Simulation summary

When ordered Si0.75Sn0.25 (Pm-3m) is calculated with DFT-PBEsol, the average Fermi velocity is 10.85 10⁵ m/s, the orientationally averaged unscreened plasma frequency is 12.91 eV and the product of resistivity and electron mean free path, averaged over directions is 4.698 10⁻¹⁶ Ω m².
We ran r2SCAN+rVV10 on Hf2PdIr (Fm-3m) (remark: doubtful) and found that its average Fermi velocity is 4.921 10⁵ m/s.
We ran DFT-HSE06 on Pd2InSn (P4/mmm) (remark: doubtful) and found that its average Fermi velocity is 9.964 10⁵ m/s.
When SrSn2Bi (P4/mmm) is calculated with DFT-PBEsol (remark: doubtful), the average Fermi velocity is 6.307 10⁵ m/s.
When Zn3Al (Cmmm) is calculated with DFT-r2SCAN, the average Fermi velocity is 14.11 10⁵ m/s, the orientationally averaged unscreened plasma frequency is 10.88 eV and the product of resistivity and electron mean free path, averaged over directions is 6.529 10⁻¹⁶ Ω m².
When CaAuB (P-6m2) is calculated with N12 (remark: doubtful), the average Fermi velocity is 5.850 10⁵ m/s and the ρ × λ parallel to the c axis is 13.56 10⁻¹⁶ Ω m².
When ordered YIn0.5Al0.5 (Amm2) is calculated with DFT-PBEsol (remark: doubtful), the average Fermi velocity is 2.746 10⁵ m/s.
When Ti3Pd (I4/mmm) is calculated with DFT (LDA), the average Fermi velocity is 1.815 10⁵ m/s.
We ran DFT-PBEsol on SrCaZnGa (F-43m) (keeping the SrCaMgGa lattice) (remark: doubtful) and found that its average Fermi velocity is 5.827 10⁵ m/s.
We ran HISS on LiCu3 (Pmm2) (remark: doubtful) and found that its average Fermi velocity is 10.66 10⁵ m/s.
We ran MS2 on TaPd2 (Immm) and found that its average Fermi velocity is 5.163 10⁵ m/s.
We ran DFT-PBEsol on NiAu3 (I4/mmm) (remark: doubtful) and found that its average Fermi velocity is 5.551 10⁵ m/s.